Simulation summary

We ran RPBE on a neutral H vacancy in rock-salt NiH (H-rich environment, 32 atoms per supercell) and found that its formation energy E_f is 0.16 eV. We ran DFT-PBEsol on a neutral Al antisite on the Ga site in Al1 Ga1 Mo6 (Pm-3) (32-atom simulation cell, with respect to the elemental phases) and found that its formation energy E_f is -0.20 eV.